transition-state theory on PBEsol predicts that a single adsorbed tantalum atom on (111)-oriented gold strained 1.5% in biaxial tension (remark: not checked against measurements; the adatom is metastable, as it's lower once it enters or rearranges the surface; the prefactor is assumed, and may be tenfold off) has a hopping rate per path in the easiest direction at 25 °C of 1e+10 s⁻¹, a hopping rate per path in the easiest direction at 100 °C of 4.6e+10 s⁻¹ and a hopping rate per path in the easiest direction at 250 °C of 2.8e+11 s⁻¹.
transition-state theory on PBEsol with r2SCAN+rVV10's prefactor predicts that a single O adatom on Ag(110) (remark: the same calculation in r2SCAN+rVV10 missed its lab check on barriers; only a scale, as the barrier is under 3 kT) has a hopping rate per path in the easiest direction at 100 °C of 1.2e+11 s⁻¹, a hopping rate per path in the easiest direction at 250 °C of 2.7e+11 s⁻¹ and a hopping rate per path in the easiest direction at 400 °C of 4.3e+11 s⁻¹.
transition-state theory on r2SCAN+rVV10 with PBEsol's prefactor predicts that a lone Ti ad-atom on Ru(10-10) (remark: this method missed its lab check on barriers; the slab's magnetism may be an artefact) has a hopping rate per path in the easiest direction at 25 °C of 3.4e+10 s⁻¹ and a hopping rate per path in the easiest direction at 100 °C of 8.8e+10 s⁻¹.
transition-state theory on RPBE with r2SCAN+rVV10's prefactor predicts that a single W adatom on Ir(111) under 3% of biaxial tension (remark: not checked against measurements) has a hopping rate per path in the easiest direction at 25 °C of 14 s⁻¹, a hopping rate per path in the easiest direction at 100 °C of 2600 s⁻¹, a hopping rate per path in the easiest direction at 250 °C of 1e+06 s⁻¹ and a hopping rate per path in the easiest direction at 400 °C of 2.8e+07 s⁻¹.
transition-state theory on r2SCAN+rVV10 predicts that a single Cr adatom on Si(111), with one Cl on each top Si atom (remark: this method missed its lab check on barriers; the adatom is metastable, as it's lower once it enters or rearranges the surface) has a hopping rate per path in the easiest direction at 25 °C of 6e+10 s⁻¹ and a hopping rate per path in the easiest direction at 100 °C of 1.4e+11 s⁻¹.
transition-state theory on r2SCAN+rVV10 with PBEsol's prefactor gives a lone O ad-atom on Pd(100) (remark: this method missed its lab check on barriers; the slab's magnetism may be an artefact) a hopping rate per path in the easiest direction at 25 °C of 1.4e+07 s⁻¹, a hopping rate per path in the easiest direction at 100 °C of 1.6e+08 s⁻¹, a hopping rate per path in the easiest direction at 250 °C of 2.5e+09 s⁻¹ and a hopping rate per path in the easiest direction at 400 °C of 1.1e+10 s⁻¹.
transition-state theory on r2SCAN+rVV10 gives a lone Hf ad-atom on Al(111) (remark: this method missed its lab check on barriers; only a scale, as the barrier is under 3 kT) a hopping rate per path in the easiest direction at 250 °C of 9.9e+10 s⁻¹ and a hopping rate per path in the easiest direction at 400 °C of 1.7e+11 s⁻¹.
transition-state theory on RPBE with r2SCAN+rVV10's prefactor predicts that a single adsorbed aluminum atom on (110)-oriented tantalum strained 3% in biaxial tension (remark: not checked against measurements) has a hopping rate per path in the easiest direction at 25 °C of 30000 s⁻¹, a hopping rate per path in the easiest direction at 100 °C of 1.4e+06 s⁻¹, a hopping rate per path in the easiest direction at 250 °C of 1e+08 s⁻¹ and a hopping rate per path in the easiest direction at 400 °C of 1.2e+09 s⁻¹.